First-principles data

Th4Si3Cl2 (space group P-3m1) by phonons alone in PBEsol, at 300 K => electron mean free path at 300 K 4.5 nm